Calculated properties

HgZn2CdSSe3 (Cm) by Stillinger-Weber (force field) -> transverse elastic wave velocity in the polycrystal 2.171 km s⁻¹, Debye temperature Θ_D from the average sound velocity 248.8 K
Yb₂Ag₃RuSi₄ (C222) by PET-OMat-S (machine-learned potential) -> transverse elastic wave velocity in the polycrystal 2.599 km s⁻¹, Debye temperature Θ_D from the average sound velocity 332.2 K
Ru₄NiPd₃P₄ (P4̄3m) by HSE06 -> transverse elastic wave velocity in the polycrystal 3.262 km s⁻¹, Debye temperature Θ_D from the average sound velocity 454.7 K
PbCd₃SeS₃ (Cm) by SevenNet-0+D3(BJ) (machine-learned potential) -> transverse elastic wave velocity in the polycrystal 1.224 km s⁻¹, Debye temperature Θ_D from the average sound velocity 136.0 K
LuYO3 (P2/m) by GAM -> transverse elastic wave velocity in the polycrystal 2.142 km s⁻¹, Debye temperature Θ_D from the average sound velocity 300.4 K
Ag₂Zn₂In₂Te₃Se₃ (P1) by PBEsol -> transverse elastic wave velocity in the polycrystal 1.716 km s⁻¹, Debye temperature Θ_D from the average sound velocity 188.3 K
In₂AlGaS₄ (P1) by r2SCAN -> transverse elastic wave velocity in the polycrystal 2.434 km s⁻¹, Debye temperature Θ_D from the average sound velocity 278.1 K
CsKWO₂F₄ (Cm) by PET-MAD-S 1.6 (machine-learned potential) -> transverse elastic wave velocity in the polycrystal 1.406 km s⁻¹, Debye temperature Θ_D from the average sound velocity 178.2 K
Ca₄La₄IrRu (I4/mmm) by PBEsol -> transverse elastic wave velocity in the polycrystal 1.971 km s⁻¹, Debye temperature Θ_D from the average sound velocity 200.4 K
CsLiTeBr₄Cl₂ (C2) by PET-OMAD-S (machine-learned potential) -> transverse elastic wave velocity in the polycrystal 1.082 km s⁻¹, Debye temperature Θ_D from the average sound velocity 109.9 K
W₂Ru₂GeSi₇ (P4mm) by PBEsol -> transverse elastic wave velocity in the polycrystal 3.720 km s⁻¹, Debye temperature Θ_D from the average sound velocity 519.4 K
Ta₆TiVCo₄ (Amm2) by PET-OMat-S (machine-learned potential) -> transverse elastic wave velocity in the polycrystal 2.147 km s⁻¹, Debye temperature Θ_D from the average sound velocity 291.4 K